Computed values

Bi2CoRuO8 (Cmmm); r2SCAN+U; mean Bader basin volume V_Bader of Bi: 13.5 Å3; mean Bader basin volume V_Bader of Co: 9.4 Å3; mean Bader basin volume V_Bader of Ru: 10.6 Å3; mean Bader basin volume V_Bader of O: 12.6 Å3
Mg3Mn4S8 (C2/m); r2SCAN; mean Bader basin volume V_Bader of Mg: 5.5 Å3; mean Bader basin volume V_Bader of Mn: 10.8 Å3; mean Bader basin volume V_Bader of S: 26.4 Å3